Calculated properties

When orthorhombic Al5As3Se3 (Pmm2, orthorhombic) (under 0.5 GPa) is calculated with r2SCAN (remark: doubtful), the average electron effective mass is 0.34 mₑ.
We ran HSE06 on wurtzite CdSe (P63mc) (-2.4% uniaxial strain along [1-100]) and found that its average electron effective mass is 0.11 mₑ. When unstrained CdSe (P63mc) is measured, the electron mass is 0.13 m_e (at Γ).
When orthorhombic CaLaAgS2Se (Cmcm, orthorhombic) is calculated with OFR2, the average electron effective mass is 0.96 mₑ.
When triclinic C16H4F6P2Se2 (P-1, triclinic) (under 6 GPa) is calculated with HSE12, the average electron effective mass is 2.33 mₑ.